r²SCAN predicts that Pd₂AuSn₄(110) surface in C2/m (3.7 Å film) has a theoretical VBM–CBM gap of 0.00 eV. r²SCAN gives a Cd_Sb center (3-fold site) in Sb₄Te₃ in R3̄m (1 in 16) (remark: doubtful: it includes the strain energy of another functional's geometry) a substitution energy E_sub of 0.48 eV. PBEsol gives a (10-10) film of GdPdSb (about 8 Å thick, with Au for the outermost Pd) a theoretical VBM–CBM gap of 0.00 eV. PBEsol predicts that a Pt_Si center in Si₂CN₄ in Aea2 (12.5% Pt) has a theoretical E_LUMO − E_HOMO of 0.414 eV. SevenNet-0 (machine-learned potential) gives Eu₂O₂S in P3̄m1 a formation energy of -2.48 eV/atom. HSE06 predicts that the (10-10) surface of Mg5Bi in R32 (4.8 Å film) (remark: doubtful: it includes the strain energy of another functional's geometry) has a surface energy γ of 0.56 J m⁻². MGGAC predicts that Hf₄Fe(100) surface in I4/m (3.8 Å film) has an E_vac − EF of 3.97 eV. PET-OMat-S (machine-learned potential) gives CrRu₃Pt₂ in Pm a bulk modulus K of 276 GPa. PBEsol predicts that half-Heusler HfRhAs has a reciprocal of the direction-averaged inverse hole effective mass of 0.251 m_0, a polycrystalline shear modulus in the Voigt-Reuss-Hill approximation of 60.34 GPa, a Hill Young's modulus EH of 161.5 GPa, an elastic stiffness constant C11 of 227.0 GPa and an elastic stiffness constant C12 of 136.8 GPa. r2SCAN+rVV10 predicts that a Sb_S center (next to 1 Be and 3 Zn) in BeCdZn₂S₄ in R3m (1 in 16) (remark: doubtful: the moment doesn't fit the electron count, so bands are partly filled on this k-mesh) has a total magnetic moment per cell of 0.778 Bohr magnetons and a maximum site-projected spin moment of 0.158 Bohr magnetons. mBEEF gives RuRhAlSi in F4̄3m an average DOS within approximately ±0.4 eV of the Fermi level of 0.323 states/eV per atom. PBEsol predicts that a Tl_Sn center in Nb₂FePtSn₂ in Fdd2 (1 in 8) has a theoretical largest Eg near the Fermi energy of 0.438 eV and a theoretical E_LUMO − E_HOMO of 0.000 eV. HSEsol predicts that HfSnPtSe₆ in Cm has a theoretical VBM–CBM gap of 1.52 eV. PBEsol predicts that an Au_Cu× center in BaAu₈Cu₄ in C2/m (26-atom cell) (remark: doubtful) has an average DOS within approximately ±0.4 eV of the Fermi level of 0.258 states/eV per atom. MACE-MPA-0 (machine-learned potential) gives Hf₅TaFe₄ in P4/mmm a V/N of 16.4 Å³ per atom. r²SCAN predicts that Si4GeCSn2 in Pm has an average DOS within approximately ±0.4 eV of the Fermi level of 0.112 states/eV per atom.